DFT results

[r²SCAN+rVV10] I-42d AgAlSe2(103) with a P3121 IrGe4(0001) overlayer (remark: this method failed a lab check: work of separation): interfacial work of separation = 1.15 J m-2
[r²SCAN+rVV10] I-42d ZnSnAs2(110) with a R-3m KHoS2(10-14) overlayer: interfacial work of separation = 0.52 J m-2, shortest nearest-neighbor distance across the interface = 2.49 Å, interface dipole (ID) = -1.13 eV
[r²SCAN+rVV10] F-43m CuBr(110) on P-4m2 InGaAs2(112) [zincblende (110)] (remark: not checked against measurements): valence band lineup (CuBr measured from InGaAs2) = 0.21 eV, conduction band lineup (CuBr measured from InGaAs2) = 0.85 eV
[r²SCAN+rVV10 with HSE06 band edges] I4/mmm HfH2(112)/R-3c Al2O3(0001) interface (remark: this method failed a lab check: a barrier's change between two metals on one substrate): Schottky barrier to the conduction band = 3.37 eV, Schottky barrier to the valence band = 4.83 eV
[r²SCAN with HSE06 band edges] Hf/GaP(001) Schottky junction (remark: this method failed a lab check: a barrier's change between two contacts on one III–V crystal; this method failed a lab check: a barrier's change between two nitrides or other such compounds on Si or Ge): Schottky barrier to the conduction band = 1.17 eV, Schottky barrier to the valence band = 1.06 eV
[DFT (r2SCAN)] C49-TiSi2/Si(001) Schottky junction, with C segregated at the interface: interface energy per unit area = 1.77 J m-2
[r²SCAN+rVV10] C2/m CuAl(10-1) with a P4/mbm YB4(110) overlayer: interfacial work of separation = 3.45 J m-2, shortest nearest-neighbor distance across the interface = 2.26 Å, contact potential difference (CPD) = -1.49 eV
[r²SCAN with HSE06 band edges] YIr/InP(001) Schottky junction (remark: this method failed its lab check): Schottky barrier to the conduction band = 0.12 eV, Schottky barrier to the valence band = 1.21 eV
[r²SCAN with HSE06 band edges] Hf on GaAs(110) (remark: this method failed a lab check: a barrier's change between two contacts on one III–V crystal; this method failed a lab check: a barrier's change between two nitrides or other such compounds on Si or Ge): Schottky barrier to the conduction band = 0.45 eV, Schottky barrier to the valence band = 0.77 eV; vs lab value: Hf on GaAs: Schottky barrier for electrons 0.82 eV (300 K, n-type, highest reported value), Schottky barrier for holes 0.68 eV (300 K, p-type, chemically etched surface, orientation unknown, photoresponse)
[r²SCAN+rVV10] P-1 Mg2V2O7(001) with an I4/mmm TiAl3(001) overlayer: shortest nearest-neighbor distance across the interface = 1.82 Å, interface dipole (ID) = -0.16 eV
[r²SCAN+rVV10] Zr-terminated orthorhombic perovskite-type SrZrO3(010) covered by Pd(111): interface distance d_int = 2.12 Å
[r²SCAN+rVV10] Pnnm FeSe2(101) with a R32 Ni3S2(10-11) overlayer: shortest nearest-neighbor distance across the interface = 2.24 Å, interface dipole (ID) = 0.12 eV
[r²SCAN+rVV10 with HSE06 band edges] sinoite-type Si2N2O(110) covered by W(110): Schottky barrier to the conduction band = 3.77 eV
[r²SCAN+rVV10] thortveitite-type Sc2Si2O7(110) covered by Tl(0001) (remark: this method failed a lab check: a work of adhesion's change between two substrates): interfacial work of separation = 0.38 J m-2, work of adhesion Wad (at most 2γ_metal) = 0.38 J m-2, equilibrium wetting angle θeq = 101 degrees
[DFT (r2SCAN)] PtCoO2/ZnO(000-1) Schottky junction: interface energy per unit area = -0.14 J m-2
[r²SCAN+rVV10] lithiophosphate-type Li3PO4(010) covered by Pd(001) (remark: this method failed a lab check: a work of adhesion's change between two substrates): interfacial work of separation = 0.77 J m-2, work of adhesion Wad (at most 2γ_metal) = 0.77 J m-2, equilibrium wetting angle θeq = 129 degrees